crystal & symmetry & system & theory & remark & highest Γ-point phonon frequency [1/cm] \\
\hline
Al$_3$P$_2$As & P3m1, trigonal & uniaxially strained by -1.5% along [0001] & SevenNet-0 (machine-learned potential) & without LO-TO splitting & 416 \\